DFT results

| Compound | Space group | Case | Method | Remark | Result |
|---|---|---|---|---|---|
| Ti4Si2N7 | P-3m1 | - | PBEsol | - | bulk modulus B0 116 GPa |
| RbVCl6 | C2/c | (20-3) face | r2SCAN+rVV10 | perhaps lowered by a distortion | surface energy γ 0.2 J m-2 |
| ScTi2N3 | P-3m1 | (01-12) face | r2SCAN | - | E_vac − EF 2.5 eV |
| wurtzite BAs | P63mc | carriers: holes | a thermal average over PBEsol's bands (fitted to HSE06's, with spin-orbit coupling) | - | valence-band conductivity effective mass based on HSE06 bands 0.355 m0 |
| NiBe2 | Fd-3m | - | PBEsol | - | theoretical band-gap energy 0.0 eV |
| La4SbO3SeF | P2 | - | r2SCAN | - | E_form -3.2 eV atom⁻¹ |
| Ti6O9(BO3)N | P-6 | - | r2SCAN | - | electronic part of the relative permittivity (εel) 5.97; frequency of the softest optical mode at the Brillouin-zone center 84 cm^-1; highest Γ-point phonon frequency including LO–TO splitting 1369 cm^-1 |
| Zn3SiAs4 | I-42m | - | r2SCAN+rVV10 | - | calculated density 5.06 g cm⁻³; E_hull (compound itself excluded from the hull) 99 meV/atom; atomisation energy per atom 2.90 eV atom⁻¹; total density of states (TDOS) at EF 0.49 per eV per atom |
| CoTaO4 | I41md | spin polarization neglected | r2SCAN+U | - | volume per atom 10 Å³ per atom |
| RaNiO3 | P63/mmc | temperature: 300 | r2SCAN+U | - | phonon thermal conductivity κph in the direction where it is highest, from the Boltzmann equation with r2SCAN+U at 300 K 57.17 W/m-K; directionally averaged isotopically pure lattice thermal conductivity κ_lat at 300 K from the Boltzmann transport equation with r²SCAN+U 22.90 W/m-K; four-phonon contribution to the total scattering rate of heat-carrying phonons at 300 K (BTE, r2SCAN+U) 13.3 %; phonon mean free path at 50% cumulative lattice thermal conductivity at 300 K (BTE, r2SCAN+U) 40.1 nm; κL along a at 300 K (BTE, r2SCAN+U) 3.46 W/m-K; r2SCAN+U phonon thermal conductivity in the b direction at 300 K from the Boltzmann transport equation 3.46 W/m-K |
| CoGaAl2 | Cmcm | (011) face | r2SCAN | - | E_vac − EF 4.3 eV |
| ZnGa4Se5 | P-3m1 | gap: HSE06, wavelength: 589, thickness: 500 | HSE06 (with r2SCAN's spin-orbit coupling added) | - | theoretical SOC-corrected band gap 1.71 eV; theoretical lowest direct gap minus fundamental gap (SOC included) 0.00 eV |